DFT results

We ran RS-DDH on Cs<sub>2</sub>TaOBr<sub>3</sub>Cl<sub>2</sub> [Fmm2] and found that its calculated bandgap is 4.60 eV.